When CsKNa2Se2 (P21/m) is calculated with HSE06 hybrid DFT, the formation energy is -1.20 eV atom⁻¹. We ran r2SCAN meta-GGA on Co8B3C (C2/m) (remark: doubtful: the cell's symmetry or starting geometry may have kept it from a lower structure) and found that its formation energy is 0.14 eV atom⁻¹. When AlIn3PAsSb2 (#38) is calculated with PET-OMat-S (machine-learned potential), the formation energy is -0.16 eV atom⁻¹. We ran DFT (PBEsol) on BaRhPdSb2 (#129) and found that its formation energy is -0.78 eV atom⁻¹. When ZrCu2Ga (#194) is calculated with DFT-LDA (remark: doubtful: it includes the strain energy of another functional's geometry), the formation energy is -0.38 eV atom⁻¹. When FeCo5Pd (#160) is calculated with r2SCAN meta-GGA (remark: doubtful: it includes the strain energy of another functional's geometry), the formation energy is 0.06 eV atom⁻¹. When SrIrRh2Ga4 (R-3m) is calculated with PET-MAD-S 1.6 (machine-learned potential), the formation energy is -0.61 eV atom⁻¹. We ran DFT (PBEsol) on Ta4Pt4Si3Ge (#6) and found that its formation energy is -0.70 eV atom⁻¹. When Cd3Pb2Sn3S8 (Pmm2) is calculated with SCAN (remark: doubtful: it includes the strain energy of another functional's geometry), the formation energy is -0.52 eV atom⁻¹. When Al3Ga3As2Sb4 (#21) is calculated with r2SCAN meta-GGA, the formation energy is 0.06 eV atom⁻¹. We ran vdW-DF2 on VRe2O8 (#164) and found that its formation energy is -2.08 eV atom⁻¹. We ran DFT (PBEsol) on NiAg6Zn (#123) and found that its formation energy is 0.06 eV atom⁻¹.